Calculated properties

SrLaCu10 (space group Pmmm) / r2SCAN / mean Bader charge (Sr) 1.34 e / mean Bader charge (La) 1.48 e / mean Bader charge (Cu) -0.28 e
Pb2Ge(SeO3)4 (space group P21/c) / r2SCAN / distance to the next valence band 0.00 eV